Calculated properties

Na2SiMoN4 (space group I-4, No. 82); RPA@r2SCAN; enthalpy of formation: -0.6 eV atom⁻¹
NaLi2AcP2 (space group P-3m1, No. 164), ε_[0001] = +1.6%, uniaxial; SCAN; median optical transition energy: 4.348 eV; strain energy: 1.433 meV atom⁻¹; longitudinal stress in uniaxial tension (+) or compression (−): 1.483 GPa
Sr2CaNSb (space group Imma, No. 74); HSE06; computed bandgap: 0.8 eV
B7NP6 (space group I-4m2, No. 119), (001) biaxial strain, ε = -1.5%; HSE06; computed minimum direct band gap: 1.337 eV
Ti3VCo4 (space group P4/mmm, No. 123); MACE-MPA-0 (machine-learned potential); enthalpy of formation: -0.3 eV atom⁻¹
YN2 (space group Fm-3m, No. 225); r2SCAN (remark: doubtful: the cell is unstable against strain in DFT); stiffness matrix element C11: -27.71 GPa; stiffness matrix element C12: 214.9 GPa; stiffness matrix element C44: 53.49 GPa
SnHgS2 (space group P3m1), at 2 GPa; HSE06@PBE; computed bandgap: 1.1 eV
CF4 (space group C2/c), at 4 GPa; r2SCAN+D3(BJ) (remark: without LO-TO splitting); top zone-centre optical mode: 1311 cm⁻¹
LaPt4Al2 (space group I4/mmm, No. 139); PBEsol; enthalpy of formation: -1.0 eV atom⁻¹
TlAuCdS2 (space group P2/c, No. 13); HLE17; hole effective mass m_h* harmonically averaged over directions: 1.014 mₑ
Ru9Al (space group P-6m2, No. 187); SevenNet-0 (machine-learned potential); average volume per atom: 14 Å³ per atom
Cs2Rb2Au2PAs (space group Pm), on the lattice of Cs2Rb2Ag2PAs; PBEsol (remark: doubtful); electron effective mass m*: 0.29 mₑ
Mg2LaSmCu4 (space group P-6m2, No. 187), +1% axial strain along [0001] at fixed cross-section; MACE-MPA-0 (machine-learned potential); strain energy: 0.452 meV atom⁻¹; longitudinal stress in uniaxial tension (+) or compression (−): 0.694 GPa
BaIr2Tl5 (space group Immm, No. 71), at a pressure of 3 GPa; PBEsol; average volume per atom: 24 Å³ per atom
SnPb5SeTe5 (space group Pm); r2SCAN; average Pb-site bond length (6 nearest neighbors): 3.244 Å
CaCrCoC2 (space group I-4m2, No. 119), UUD spin structure; r2SCAN (remark: doubtful); maximum local spin moment: 1.212 μ_B; total energy with respect to the solution started from parallel spins: 11.06 meV per Cr atom
FrKNaSb (space group P-3m1, No. 164), fixed FrRbNaSb cell; PET-MAD-S 1.6+D3(BJ) (machine-learned potential); stiffness matrix element C44: 9.67 GPa; VRH Poisson's ratio: 0.149; isotropic aggregate V_P: 2.360 km/s; shear sound speed (polycrystalline): 1.515 km/s; Debye temperature from elastic wave velocities: 141.3 K
CaTi2O4 (space group Cmcm, No. 63); OFR2; average DOS within approximately ±0.4 eV of the Fermi level: 0.436 states/eV per atom
La2Sn2O7 pyrochlore, -3% axial strain along [001] at fixed cross-section; r2SCAN; hole effective mass m_h* harmonically averaged over directions: 0.971 mₑ; strain energy: 11.31 meV atom⁻¹; longitudinal stress in uniaxial tension (+) or compression (−): -8.773 GPa
ZnInPTe (space group R3m, No. 160); MACE-MPA-0+D3(BJ) (machine-learned potential); average volume per atom: 27 Å³ per atom
LiMnPO5 (space group P-1, No. 2); GW (G0W0@HSE06); computed minimum direct band gap: 3.369 eV
Nb2Re2S7Te (space group Pm, No. 6); r2SCAN+rVV10; hole effective mass m_h* harmonically averaged over directions: 1.045 mₑ
Cr4FeIr4 (space group Imm2, No. 44); LDA (remark: doubtful: the average over energy may be far from the value at the Fermi level itself, and can even change the other way); average DOS within approximately ±0.2 eV of the Fermi level: 1.226 states/eV per atom
HgInGa4Se8 (space group P-42m, No. 111); r2SCAN; enthalpy of formation: -0.6 eV atom⁻¹